| crystal | case | method | ⁶⁹Ga quadrupolar coupling constant C<sub>Q</sub> [MHz] | net spin within the atom's Voronoi cell [electrons] |
|---|---|---|---|---|
| monoclinic Ga<sub>2</sub>O<sub>3</sub> | Al–Ti defect pair (AlGa–TiGa), charge 0, spin 1/2, on the Ga site with 6 O at a mean 2.00 Å and the Ga site with 6 O at a mean 2.00 Å, about C1 symmetry, nucleus: Ga with 4 O at 1.83 to 1.86 Å, 3.46 Å from the atom with the most spin | PBEsol on HSE06 geometries | 15.2 | 0.001 |